1. SrAg2ZrF8 [Pmmm]: r²SCAN energy above the convex hull 70 meV/atom, cohesive energy 4.78 eV atom⁻¹, ρ 5.18 g/cc
2. Na4CoO3 [Cc]: r2SCAN+U energy above the convex hull 0.0 meV/atom, ρ 2.85 g/cc